Within RPBE ΔSCF on r²SCAN+rVV10 geometries, a surface Ta atom (bonded to 5 N, and to N of the adsorbate; 0.4 Å below the adsorbate-free surface's top heavy atom; one of 2 alike) beside intact adsorbed HfCp(NMe2)3 on bare, distorted (100) surface of cubic TaN (θ = 0.65 nm⁻²) (remark: its lab check passed, but had no case like this; the thin slab distorts; the surface is metastable, as it has a lower form; the slab is probably too thin, so it may be 0.4 eV off; a bond of the surface opens) is found to have a ΔE_B(Ta 4f7/2) relative to the substrate line of -0.23 eV.